Simulation summary

Task: estimate the PBEsol on HSE06 bands with spin–orbit coupling result for MgO.
Answer: spherically averaged electron mobility μ_n (300 K) 296.2 cm²/Vs, average electron mobility μ_e parallel to the strain plane at 300 K 296.2 cm²/Vs and mobility of electrons along the normal to the strained plane at T = 300 K 296.2 cm²/Vs
Experimentally, it has an electron mobility of 10 cm²/(V s).

Task: estimate the PET-OMAD-S (machine-learned potential) result for Li₄ClF₃ in Pm3̄m, #221.
Answer: V/N 11 A^3/atom

Task: estimate the mBJ result for YScAlN₃ in P3m1, #156.
Answer: electron effective mass m* 0.38 m₀

Task: estimate the r²SCAN result for ordered Nb₀.₅Ta₀.₅C in P4/nmm, #129.
Answer: E_form -0.7 eV per atom